Compound	Space group	Functional	Remark	Mixing energy relative to MgTi2O5 and MgSn2O5 in the Cmcm structure [meV/atom]
MgTiSnO5	Cmc21	r2SCAN meta-GGA	doubtful: it includes the strain energy of another functional's geometry	25.73